* TaGeAs (P4/nmm, tetragonal): r2SCAN formation energy -0.4 eV per atom
* GaSeCl (Pnnm, orthorhombic), (010)-oriented surface: r²SCAN+rVV10 ionization potential 7.6 eV